DFT results

Crystal, System, Method, Remark, Reaction energy of the ligand's uptake [eV]
α-PdCl2(110), "reaction Pd* + Cl* + HNMe2(g) → Pd(NMe2)* + HCl(g) at a top Pd atom (originally bonded to 4 Cl), 1.55 nm² cell", r2SCAN+rVV10, not checked against measurements, -0.10
unpassivated Cu2O(111) surface, "reaction CuCl(CO)* + CO(g) → CuCl(CO)2* at a top Cu atom (originally bonded to 1 O), 1.24 nm² cell", HSE06-D3(BJ)//r2SCAN+rVV10, not checked against measurements; a state may be metastable; its electronic state is in doubt, -0.78
"GaN(0001), with three Cl for every four top Ga atoms", "reaction Ga(OiPr)* + Cl* + iPrOH(g) → Ga(OiPr)2* + HCl(g) at a top Ga atom (originally bonded to 3 N and 2 Cl), 1.05 nm² cell", HSE06-D3(BJ)//r2SCAN+rVV10, not checked against measurements; a state may be metastable; the polar slab has an unscreened field, 0.90
FeF3(01-12) at its fivefold site, "reaction Fe(acac)* + F* + Hacac(g) → Fe(acac)2* + HF(g) at a top Fe atom (originally bonded to 5 F), 1.33 nm² cell", HSE06-D3(BJ)//r2SCAN+rVV10, not checked against measurements; a state may be metastable; crowded by its periodic images, 0.50
LaF3 (0001), "reaction La(CF3COO)* + F* + CF3COOH(g) → La(CF3COO)2* + HF(g) at a top La atom (originally bonded to 9 F), 1.33 nm² cell", ωB97M-V//r2SCAN+rVV10, not checked against measurements, -0.45
CaF2 (111), "reaction Ca(OCH3)* + F* + Si(CH3)3(OCH3)(g) → Ca(OCH3)2* + SiF(CH3)3(g) at a top Ca atom (originally bonded to 7 F), 1.52 nm² cell", ωB97M-V//r2SCAN+rVV10, not checked against measurements, 0.27
α-AlF3(11-20), "reaction AlBr* + F* + SiBr4(g) → AlBr2* + SiFBr3(g) at a top Al atom (originally bonded to 5 F), 1.39 nm² cell", ωB97M-V//r2SCAN+rVV10, not checked against measurements; a state may be metastable, 0.23
FeCl2 (10-14), "reaction Fe* + Cl* + HI(g) → FeI* + HCl(g) at a top Fe atom (originally bonded to 5 Cl), 1.50 nm² cell", rev-vdW-DF2//r2SCAN+rVV10, not checked against measurements; its electronic state is in doubt, -0.15
surface-fluorinated monoclinic ZrO2(-111) (F coverage: 18.0 atoms/nm²), "reaction Zr(C2H5)* + F* + C2H6(g) → Zr(C2H5)2* + HF(g) at a top Zr atom (originally bonded to 6 F; already out on the surface, 6.4 Å from its lattice site), in a rebuilt form of the surface, 1.33 nm² cell", ωB97M-V//r2SCAN+rVV10, "not checked against measurements; includes a rearrangement of the surface; the surface has many rebuilt forms, and lower ones may exist; the surface is metastable, as it has a lower form", 2.59
ScF3(100) at its fivefold site, "reaction Sc(CH3COO)2* + F* + CH3COOH(g) → Sc(CH3COO)3* + HF(g) at a top Sc atom (originally bonded to 5 F), 1.62 nm² cell", RPBE//r2SCAN+rVV10, not checked against measurements; a state may be metastable; includes a rearrangement of the surface, 1.15
NiCl2(10-14) with one added NiCl2 unit, "reaction Ni(NMe2)* + Cl* + HNMe2(g) → Ni(NMe2)2* + HCl(g) at the added Ni atom (originally bonded to 4 Cl), 1.44 nm² cell", HSE06-D3(BJ)//r2SCAN+rVV10, not checked against measurements, 0.61
GaF3(01-12) at its sixfold site, "reaction Ga* + F* + Zn(C2H5)2(g) → Ga(C2H5)* + ZnF(C2H5)(g) at a top Ga atom (originally bonded to 6 F), 2.01 nm² cell", rev-vdW-DF2//r2SCAN+rVV10, not checked against measurements; a state may be metastable, -0.67
InF3 (01-12), "reaction In(CF3COO)2* + F* + CF3COOH(g) → In(CF3COO)3* + HF(g) at a top In atom (originally bonded to 6 F), 1.17 nm² cell", r2SCAN+rVV10, not checked against measurements; a state may be metastable, 0.27
β-PbF2(111), "reaction Pb(OCH3)* + F* + Si(CH3)3(OCH3)(g) → Pb(OCH3)2* + SiF(CH3)3(g) at a top Pb atom (originally bonded to 7 F), 1.35 nm² cell", RPBE//r2SCAN+rVV10, not checked against measurements; may include a rearrangement of the surface, 0.19
(100) surface of β-ZrF4 with one ZrF4 unit added, "reaction Zr(THF)* + THF(g) → Zr(THF)2* at the added Zr atom (originally bonded to 6 F), 1.54 nm² cell", ωB97M-V//r2SCAN+rVV10, not checked against measurements; a state may be metastable, -1.51
CoF2 (110), "reaction CoCl* + F* + HCl(g) → CoCl2* + HF(g) at a top Co atom (originally bonded to 5 F), 1.25 nm² cell", rev-vdW-DF2//r2SCAN+rVV10, not checked against measurements; a structure isn't fully relaxed; its electronic state is in doubt, -0.35
clean rutile TiO2(110) surface, "reaction Ti(SCH3)3* + CH3SH(g) → Ti(SCH3)4* + H* (on O) at a top Ti atom (originally bonded to 5 O), 1.15 nm² cell", r2SCAN+rVV10, not checked against measurements; a state may be metastable; sensitive to the slab's thickness, -0.51
MnCl2 (10-14), "reaction Mn* + Cl* + iPrOH(g) → Mn(OiPr)* + HCl(g) at a top Mn atom (originally bonded to 5 Cl), 1.58 nm² cell", r2SCAN+rVV10, not checked against measurements, 0.48
LiF (100), "reaction Li* + THF(g) → Li(THF)* at a top Li atom (originally bonded to 5 F), 1.18 nm² cell", ωB97M-V//r2SCAN+rVV10, not checked against measurements, -0.54
LaCl3 (10-10), "reaction La(Me2amd)2* + Cl* + H(Me2amd)(g) → La(Me2amd)3* + HCl(g) (Me2amd = N,N'-dimethylacetamidinate) at a top La atom (originally bonded to 8 Cl), 1.96 nm² cell", rev-vdW-DF2//r2SCAN+rVV10, not checked against measurements; a state may be metastable, 1.33
YF3(010) with one added YF3 unit, "reaction Y(CH3)2* + F* + CH4(g) → Y(CH3)3* + HF(g) at the added Y atom (originally bonded to 6 F), 1.66 nm² cell", rev-vdW-DF2//r2SCAN+rVV10, not checked against measurements, 3.16
bare (111) facet of bixbyite-structured Y2O3, "reaction YCl3* + pyridine(g) → YCl3(py)* (py = pyridine) at a top Y atom (originally bonded to 5 O), 1.94 nm² cell", r2SCAN+rVV10, not checked against measurements; a state may be metastable, -0.41
amorphous HfOF2 model, "reaction Hf* + F* + Sn(acac)2(g) → Hf(acac)* + SnF(acac)(g) at a top Hf atom (originally bonded to 6 F), 1.39 nm² cell", r2SCAN+rVV10, not checked against measurements; one site of one small amorphous model, -0.86
pristine amorphous Al2O3 surface, "reaction AlCl3* + TMEDA(g) → AlCl3(TMEDA)* (TMEDA = tetramethylethylenediamine) at a top Al atom (originally bonded to 3 O), 1.11 nm² cell", r2SCAN+rVV10, not checked against measurements; a state may be metastable; crowded by its periodic images; one patch of a glass that a learned potential made, -0.95
NiF2 (110), "reaction Ni* + F* + HBr(g) → NiBr* + HF(g) at a top Ni atom (originally bonded to 5 F), 1.20 nm² cell", HSE06-D3(BJ)//r2SCAN+rVV10, not checked against measurements; a state may be metastable, -0.03
m-HfO2(-111) chlorinated to 9.2 Cl per nm², "reaction Hf(NH2)* + Cl* + NH3(g) → Hf(NH2)2* + HCl(g) at a top Hf atom (originally bonded to 4 O and 3 Cl), 1.31 nm² cell", HSE06-D3(BJ)//r2SCAN+rVV10, not checked against measurements; a state may be metastable; includes the strain of a crowded layer; may include a rearrangement of the surface, 0.15
SnF4(001), "reaction Sn(tfac)3* + F* + Htfac(g) → Sn(tfac)4* + HF(g) (tfac = trifluoroacetylacetonate) at a top Sn atom (originally bonded to 6 F), 1.65 nm² cell", RPBE//r2SCAN+rVV10, "not checked against measurements; a state is an ion pair, not a neutral adsorbed molecule; a state may be metastable; crowded by its periodic images", 0.31
bixbyite-structure In2O3(111) fluorinated to 3.4 F per nm², "reaction In* + THF(g) → In(THF)* at a top In atom (originally bonded to 3 O and 3 F), 1.78 nm² cell", RPBE//r2SCAN+rVV10, not checked against measurements; a state may be metastable, 0.46
MgF2(110), "reaction Mg* + F* + Hdmae(g) → Mg(dmae)* + HF(g) (dmae = 2-dimethylaminoethoxide) at a top Mg atom (originally bonded to 5 F), 1.58 nm² cell", ωB97M-V//r2SCAN+rVV10, not checked against measurements, -0.61